Computed values

| formula | space group | system | functional | mean NN distance [Å] | smallest first-neighbour distance of zirconium [Å] | longest Zr–X distance (X = first-shell neighbor) [Å] |
|---|---|---|---|---|---|---|
| Zr2N2Te | P-3m1 | +1.5% uniaxial strain along [11-20], other dimensions held | r²SCAN | 2.349 | 2.157 | 2.191 |